hcp nickel(10-10) (P63/mmc), film 17.2 angstroms in thickness / GGA-PBE / γ_surf 1.94 J/m^2 [expt.: Ni (Fm-3m): mean surface energy = 1.81 J/m² (solid-vapor, at the melting point)]
CdHgZn2S4 (Cm), (010) surface, 3.9 Å film / GGA-PBE / electron affinity (EA) 3.18 eV
InAl5N6 (P3m1) / GGA-PBEsol / calculated largest energy gap near the Fermi level 1.337 eV / calculated energy separation between the highest filled and lowest empty states 1.337 eV
SnGe (F-43m), (110) surface, 8.8 Å film, hydrogen-capped / GGA-PBE / electron affinity (EA) 3.99 eV
SnSiO4 (P-421m), (100) surface, 9.1 Å film / PBE+D3(BJ) / electron affinity (EA) 5.52 eV
Al2GaInO6 (R3), neutral indium-on-gallium antisite (InGa), 40 atoms per supercell / HSE06@PBE / calculated largest energy gap near the Fermi level 4.914 eV / calculated energy separation between the highest filled and lowest empty states 4.914 eV
Hg2NaSI (P4/mmm) / PET-OMAD-S (machine-learned potential) (remark: doubtful: the cell and its end members may not have kept one structure) / Na3SI–Hg3SI mixing energy (Pm-3m endmembers as reference) -47.86 meV per atom
Al12Mn (Im-3) / LDA / density of states within about 0.4 eV of the Fermi energy 0.298 states/eV per atom
ScAl3C3 (P63/mmc), Pb substituting for Al (4-fold site), 1 in 24 / GGA-PBE / substitution energy E_sub 4.20 eV
Nb3Ta3Co2S12 (P321) / LAK (remark: doubtful: it includes the strain energy of another functional's geometry) / formation energy -1.07 eV per atom
Al7Co(010) (C2/m), film 5.7 angstroms in thickness / GGA-PBEsol / γ_surf 1.24 J/m^2
W2Zr (Fd-3m), neutral missing zirconium atom (VZr), 24 atoms per supercell / r²SCAN / average outward displacement of the defect's nearest neighbors -0.006 angstrom / maximum host-atom displacement 0.014 angstrom
1T-HfSe2 (P-3m1), sheet, 2 layers / PBE+D3(BJ) / average nearest-neighbour interatomic distance 2.672 angstrom / vertical distance between the top and bottom atoms 9.285 angstrom / average interlayer spacing 6.108 angstrom
VW3Ge2Si6 (C2/m), (100) surface, 11.8 Å film / GGA-PBEsol / density of states within about 0.2 eV of the Fermi energy 0.580 states/eV per atom
SnMgO2 (Pm), indium at the tin position (InSn) (site 2 of 3), substitution level 1/6 / vdW-DF2 / total spin moment ms of the cell 0.905 μ_B / largest on-site spin moment 0.264 μ_B
Hf2Si3C5 (P3m1), boron at the carbon position (BC) (site 5 of 5), substitution level 1/15 / AM05 / total spin moment ms of the cell 0.912 μ_B / largest on-site spin moment 0.130 μ_B
Al4TeSe2S (P3m1), neutral missing selenium atom (VSe) (site 1 of 2), 32-atom supercell, referenced to the pure elements / r²SCAN+D3(BJ) (remark: doubtful: it includes the strain energy of another functional's geometry) / E_form 3.89 eV
AlScIn2N4 (P2/m) / PET-OMat-S+D3(BJ) (machine-learned potential) / K0 199 GPa
AuCu3-type Tl3La, cadmium at the thallium position (CdTl), substitution level 1/24 / r²SCAN / substitution energy E_sub 0.21 eV
IrTi3Hf4Si8 (Pm) / GGA-PBEsol / density of states within about 0.4 eV of the Fermi energy 0.446 states/eV per atom
WMo3S4Se4 (Pm) / HSE06@PBE / calculated largest energy gap near the Fermi level 1.222 eV / calculated energy separation between the highest filled and lowest empty states 1.222 eV
ordered Cd0.5Hg0.5S(100) (Pca21), film 7.2 angstroms in thickness / LDA / calculated Eg (direct) 1.260 eV
L11 CuNi (R-3m) / MACE-MPA-0 (machine-learned potential) / formation energy 0.02 eV per atom
cubic Ag2O (Pn-3m), (111) surface, 5.4 Å film / GGA-PBEsol / VBM depth below vacuum 5.41 eV